Q: What does r2SCAN meta-GGA give for YMg₂ZrAu₄ [P4/mmm, no. 123]?
A: The 4d orbital population per Y atom (occupied states) is 2.5, the barycentre of the filled part of the Y 4d band referenced to the Fermi energy is -2.64 eV, the 4d orbital population per Zr atom (occupied states) is 3.4, the barycentre of the filled part of the Zr 4d band referenced to the Fermi energy is -2.55 eV, the 5d orbital population per Au atom (occupied states) is 9.6 and the barycentre of the filled part of the Au 5d band referenced to the Fermi energy is -5.04 eV.

Q: What does r2SCAN meta-GGA give for AgIn₆Ga₃ [P2₁/c, no. 14]?
A: The 4d orbital population per Ag atom (occupied states) is 9.7, the barycentre of the filled part of the Ag 4d band referenced to the Fermi energy is -5.46 eV, the 5s orbital population per In atom (occupied states) is 1.2, the barycentre of the filled part of the In 5s band referenced to the Fermi energy is -4.88 eV, the 5p orbital population per In atom (occupied states) is 1.7 and the barycentre of the filled part of the In 5p band referenced to the Fermi energy is -3.51 eV.

Task: estimate the r²SCAN+rVV10 result for ScInTeSe [R3m, no. 160].
Answer: 3d orbital population per Sc atom (occupied states) 1.7, 5s orbital population per In atom (occupied states) 1.8, centre of gravity of the occupied In 5s states with respect to the top of the valence band -4.26 eV, 5p orbital population per In atom (occupied states) 1.1, 5s orbital population per Te atom (occupied states) 1.7 and centre of gravity of the occupied Te 5s states with respect to the top of the valence band -11.70 eV

Task: estimate the r2SCAN meta-GGA result for Ti₄Pd₄Zn [I4/mmm, no. 139].
Answer: 3d orbital population per Ti atom (occupied states) 2.9, barycentre of the filled part of the Ti 3d band referenced to the Fermi energy -1.71 eV, 4d orbital population per Pd atom (occupied states) 9.3, barycentre of the filled part of the Pd 4d band referenced to the Fermi energy -3.74 eV, 3d orbital population per Zn atom (occupied states) 10 and barycentre of the filled part of the Zn 3d band referenced to the Fermi energy -7.58 eV

Q: What does r2SCAN meta-GGA give for LaPO₄ [I4₁/a, no. 88]?
A: The 5d orbital population per La atom (occupied states) is 1.0, the centre of gravity of the occupied La 5d states with respect to the top of the valence band is -3.43 eV, the 4f orbital population per La atom (occupied states) is 0.2, the centre of gravity of the occupied La 4f states with respect to the top of the valence band is -2.21 eV, the 3p orbital population per P atom (occupied states) is 1.0 and the centre of gravity of the occupied P 3p states with respect to the top of the valence band is -4.95 eV.

Q: What does r2SCAN meta-GGA give for CsBa2Ta3O10 [P4/mmm]?
A: The 5p orbital population per Cs atom (occupied states) is 6.0, the centre of gravity of the occupied Cs 5p states with respect to the top of the valence band is -6.16 eV, the 5p orbital population per Ba atom (occupied states) is 5.9, the centre of gravity of the occupied Ba 5p states with respect to the top of the valence band is -10.16 eV, the 5d orbital population per Ta atom (occupied states) is 2.4 and the centre of gravity of the occupied Ta 5d states with respect to the top of the valence band is -3.35 eV.

Q: What does r2SCAN meta-GGA give for Sr₃In [P4/mmm, no. 123]?
A: The 5s orbital population per In atom (occupied states) is 1.7, the barycentre of the filled part of the In 5s band referenced to the Fermi energy is -5.11 eV, the 5p orbital population per In atom (occupied states) is 3.0 and the barycentre of the filled part of the In 5p band referenced to the Fermi energy is -1.15 eV.

Q: What does r2SCAN meta-GGA give for La₂CuAgAs₂O₂ [P4̄m2, no. 115]?
A: The 5d orbital population per La atom (occupied states) is 1.4, the barycentre of the filled part of the La 5d band referenced to the Fermi energy is -3.75 eV, the 4f orbital population per La atom (occupied states) is 0.2, the barycentre of the filled part of the La 4f band referenced to the Fermi energy is -2.77 eV, the 3d orbital population per Cu atom (occupied states) is 9.7 and the barycentre of the filled part of the Cu 3d band referenced to the Fermi energy is -2.73 eV.